Simulation summary

Compound	Space group	Functional	Result
TaMn4Ga	F-43m	DFT-r2SCAN	incompressibility 133 GPa
Ge1 I8 Mn3	R-3m	r²SCAN+U+rVV10	magnitude of the Mn spin magnetic moment with spin-orbit coupling 4.63 μ_B
Er2 Fe3 Si5	P4/mnc	DFT-r2SCAN	C11 320 GPa; C12 57.8 GPa; C13 73.8 GPa; C33 222 GPa; C44 111 GPa; C66 110 GPa
Co4 In5 Pt1	P4/mmm	DFT-r2SCAN	first-neighbor distance r(Co–In) 2.70 Å; first-neighbor distance r(Pt–In) 2.83 Å